crystal	space group	case	theory	remark	result	experiment
intermetallic TaNb2Rh3	P4/mmm, tetragonal	-	GGA-PBEsol	-	mean atomic volume 15.3 Å³/atom	-
magnesium cadmium mercury telluride (MgCdHg2Te4)	P-42m, tetragonal	-	LDA	-	bulk modulus K 47 GPa	-
monoclinic MgWO4	-	-2% biaxial strain in the (001) plane	PET-OMAD-S (machine-learned potential)	-	lowest ω_opt(Γ) (< 0 if imaginary) 97.94 cm-1	-
strontium calcium zirconium nitride (Sr2CaZr3N6)	C2/m, monoclinic	-	PET-OMat-S (machine-learned potential)	-	Hill-averaged shear modulus G_H 107.8 GPa; Hill Young's modulus E_H 260.5 GPa; highest Γ-point phonon frequency of the simulation cell 581.0 cm-1; mixing energy relative to CaZrN2 and SrZrN2 in the R-3m structure 11.47 meV per atom; Voigt-Reuss-Hill Poisson ratio ν_VRH 0.208; longitudinal wave velocity of the polycrystalline aggregate 7.271 km s⁻¹	-
bcc SF6	Im-3m	at 4 GPa	HSE06+D3	without LO-TO splitting	top zone-centre optical mode 915 cm-1	-
D022 TaNi3	I4/mmm	-3.6% biaxial strain in the (001) plane	r²SCAN	-	lattice constant a 3.470 Å; cell length c 7.685 Å; ρ 12.82 g/cm3; mean nearest-neighbour (NN) spacing 2.453 Å; shortest Ta–neighbor distance in the first coordination shell 2.453 Å; longest Ta–X distance (X = first-shell neighbor) 2.589 Å	unstrained TaNi3 (D022, I4/mmm): a = 3.627, c = 7.455 Å
LaScN2	R3m	-	r²SCAN	-	calculated direct gap E_g,dir 0.268 eV	-
Al4As3Sb	P-4m2, tetragonal	-	GFN1-xTB (tight binding)	-	lowest ω_opt(Γ) (< 0 if imaginary) -35.11 cm-1	-
calcium tin lead sulfide (CaSnPb3S5)	Imm2, orthorhombic	-	GGA-PBEsol	-	mean atomic volume 24.8 Å³/atom	-
calcium magnesium chromium oxide (Ca2MgCrO6)	I4/m, tetragonal	-	PBEsol+U	-	calculated direct gap E_g,dir 0.775 eV	-
AsVO4	I4_1/amd, tetragonal	-	HSE	-	calculated direct gap E_g,dir 2.439 eV	-
titanium niobium tantalum nitride (Ti2NbTa3N6)	R3, rhombohedral	-	HSE	-	calculated band gap 0.00 eV	-